Computed values

- interstitial O near the interface of orthorhombic Hf0.5Zr0.5O2(100) on amorphous Al2O3, 0.6 Å into the orthorhombic Hf0.5Zr0.5O2 from interface 1, bonded to 1 Hf + 1 O + 1 Zr at charge 0, bonded to 2 Al + 1 Hf + 1 Zr at charge -2: TASK (remark: one site in one model; the defect moves or rebonds away from this site; its depth differs with its charge; the same calculation in HSE06 missed its lab check) effective correlation energy U (charge -1) -0.50 eV
- O interstitial in amorphous InGaZnO4 (cooling rate 270 K/ps), site stable as a peroxide at charge 0, O coordinated by Ga (1.98 Å) and Ga (2.12 Å), its partner O by In (2.09 Å) and In (2.22 Å): r²SCAN (remark: a learned potential made the glass; not checked against measurements, and a related check on crystals missed; a single hole may be bound too weakly; one site in one model; includes a lasting rearrangement of the glass; a lower form of another sort isn't counted; the holes would rather be in the valence band) effective correlation energy U -0.67 eV
- interstitial H near the interface of HfO2 on GaAs(110), 0.2 Å into the GaAs from interface 2, the lower (110) face of GaAs against HfO2, bonded to 1 O at charge +1, bonded to 2 Hf at charge -1: TASK (remark: one site in one model; its depth differs with its charge; the same calculation in HSE06 missed its lab check) effective correlation energy U (charge 0) -1.66 eV
- O vacancy near the interface of m-HfO2(001) on a-SiO2, depth 0.8 Å into m-HfO2 measured from interface 2, 2 Hf neighbours: HISS (remark: one site in one model; a lower state of another sort isn't counted; the same calculation in HSE06 missed its lab check) effective correlation energy U (charge +1) 0.63 eV
- interstitial H near the Al2SiO5/GaN(0001) interface, depth 2.8 Å in amorphous Al2SiO5 from interface 2 (N-polar (000-1) GaN/a-Al2SiO5), q = +1: bonded to 1 O, q = -1: bonded to 1 Al: HSE (remark: one site in one model; its depth differs with its charge; this method missed its lab check) effective correlation energy U (charge 0) -4.12 eV
- oxygen vacancy near the a-La2O3/a-HfO2 interface, 0.5 Å from interface 1 in a-HfO2, coordinated by 2 Hf and 2 La: HISS (remark: one site in one model; a lower structure may be missing; the same calculation in HSE06 missed its lab check) effective correlation energy U (charge +1) 0.09 eV
- near-interface interstitial H atom in the pseudomorphic In0.5Ga0.5P-on-GaAs(001) stack, 5.3 Å into In0.5Ga0.5P from interface 1, bonded to 1 P in charge state +1 and to 1 Ga in charge state -1: HSE (remark: one site in one model; its depth differs with its charge; this method missed its lab check) effective correlation energy U (charge 0) -0.72 eV
- near-interface C_Si defect in SiO2/4H-SiC(1-100), z = 5.8 Å into a-SiO2 (z = 0 at interface 1), bonding neighbors: 4 O: HISS (remark: one site in one model; includes a wider rearrangement of the stack; not converged with the cell's size; its depth differs with its charge; the same calculation in HSE06 missed its lab check) effective correlation energy U (charge 0) 3.75 eV
- O_i point defect near the interface of a-ZrO2 on a-Al2O3, distance to interface 1 = 5.5 Å, in a-Al2O3, local coordination 2 Al + 1 O at q = 0, 4 Al at q = -2: HSE (remark: one site in one model; includes a wider rearrangement of the stack; not converged with the cell's size; this method missed its lab check) effective correlation energy U (charge -1) -0.01 eV
- a P vacancy near the interface of Al2O3 on In-terminated InP(001), 2.0 Å into the InP from interface 1, the upper cation-terminated (001) face of InP against Al2O3, at a site bonded to 4 In: HSE (remark: one site in one model; includes a wider rearrangement of the stack; this method missed its lab check) effective correlation energy U (charge +2) -1.18 eV
- Al-vacancy defect near the interface of pseudomorphically strained Al0.25Ga0.75N on GaN(0001), 6.1 Å deep in Al0.25Ga0.75N, from interface 2 (N-polar (000-1) GaN against Al0.25Ga0.75N), 4-fold N coordinated: r²SCAN (remark: one site in one model; the defect moves or rebonds away from this site; the same calculation in HSE06 missed its lab check) effective correlation energy U (charge +3) 0.90 eV
- In_i point defect near the interface of a-HfO2 on a-In3GaZn2O8, 0.7 Å into a-In3GaZn2O8 from interface 1, q = +3: 5 O neighbours, q = +1: 1 Hf + 3 O + 1 Zn neighbours: HSE (remark: one site in one model; this method missed its lab check) effective correlation energy U (charge +2) -1.01 eV